Calculated properties

Compound; Symmetry; System; Method; Tensile surface stress τ averaged over in-plane directions [N/m]
Os4Al13(010) slab; C2/m; terminated by Os4Al13 over Os4Al13; DFT-r2SCAN; 2.5
ZrTe3(101) slab; P2_1/m; terminated by Te over Zr, Te, Te and Te; r2SCAN+rVV10; -0.1